Simulation summary

Phosphorus on the selenium site (5-fold site) in Y$_{2}$CaSe$_{4}$ in No. 10 (substitution level 1/16) was studied in vdW-DF-cx (remark: doubtful: the moment doesn't fit the electron count, so bands are partly filled on this k-mesh), where its net spin moment of the cell equals 0.874 μB and its largest spin moment on one atom equals 0.426 μB.
The (001) surface of MgHf2O5 in Cmcm (10.4 Å film) was studied in LDA, where its ionization potential equals 5.75 eV.
NiRh$_{3}$ in No. 221 was studied in LDA (remark: doubtful), where its mean Fermi velocity equals 3.032 10⁵ m/s.
Mo$_{2}$TaN$_{3}$ in No. 162 was studied in r2SCAN, where its volume equals 10.2 Å³/atom.
Within HSE06+D3(BJ), germanium on the bismuth site (6-fold site) in Bi$_{2}$Se$_{2}$ClI in No. 156 (substitution level 1/8) (remark: doubtful) is found to have a calculated widest gap near the Fermi level of 0.741 eV.
Within r2SCAN, the (110) surface of V2Rh3 in Immm (4.3 Å film) is found to have a mean distance to the nearest neighbour of 2.373 Å, a distance between the film's outermost nuclei of 2.073 Å and a shortest distance between two atoms of 2.343 Å.
Nb$_{2}$Ti$_{4}$CN$_{5}$ in No. 12 was studied in r2SCAN, where its density of states within about 0.4 eV of the Fermi level equals 0.396 states/eV per atom.
Within r2SCAN, the (001) W$_{2}$Ta surface in No. 12 (18.2 Å slab) is found to have a density of states within about 0.2 eV of the Fermi level of 0.586 states/eV per atom.
Within PBEsol, AlIn$_{6}$As$_{6}$Sb in No. 160 is found to have an elastic constant C33 of 103.9 GPa, an elastic constant C44 of 23.41 GPa, a Poisson's ratio (Hill average) of 0.296 and a Vickers hardness (empirical estimate) of 3.926 GPa.
A neutral Sc interstitial in MgSc2MoO6 in R3 (40-atom cell) was studied in r2SCAN, where its net spin moment of the cell equals 9 μB and its largest spin moment on one atom equals 1.695 μB.
A neutral strontium monovacancy in MgSr$_{2}$PoO$_{6}$ in No. 12 (supercell of 30 atoms) was studied in PBEsol, where its net spin moment of the cell equals 1.991 μB and its largest spin moment on one atom equals 0.184 μB.
Within HSE06, a neutral germanium monovacancy (site 5 of 5) in Ge$_{5}$Se$_{2}$Te$_{3}$ in No. 8 (supercell of 30 atoms) (remark: doubtful: the k-mesh, or the interpolation on it, may be too coarse) is found to have a calculated widest gap near the Fermi level of 0.743 eV.